DFT results

We ran HSE06 ΔSCF on r2SCAN+rVV10 geometries on a Si atom (bonded to 2 F, and to O of the surface) of intact adsorbed SiF2 on α-cristobalite SiO$_2$(101) slab with single (Q3) silanols at a coverage of 4.9 nm⁻² (at a coverage of 0.61/nm²) (remark: its lab check passed, but had no case like this; at best metastable, as a reacted form is lower) and found that its binding energy E$_b$ of the silicon 2p3/2 level with respect to the vacuum level of the surface without adsorbates (calibrated to one measured line) is 108.61 eV and its Si 2p3/2 chemical shift referenced to the substrate's own Si 2p3/2 line is -0.08 eV.
When a surface Si atom (bonded to 3 Si, and to Al of the adsorbate; 0.3 Å below the adsorbate-free surface's top heavy atom) beside intact adsorbed Al(NMe2)3 on Si(100)-p(2×2) (clean, buckled dimers) (at a coverage of 0.85/nm²) is calculated with r2SCAN ΔSCF on r2SCAN+rVV10 geometries (remark: its lab check passed, but had no case like this), the binding energy E$_b$ of the silicon 2p3/2 level with respect to the vacuum level of the surface without adsorbates (calibrated to one measured line) is 103.98 eV, the Si 2p3/2 chemical shift referenced to the substrate's own Si 2p3/2 line is -0.27 eV, the Si 2p3/2 initial-state shift vs. the substrate line is -0.32 eV and the Si 2p3/2 final-state shift vs. the substrate line is 0.05 eV.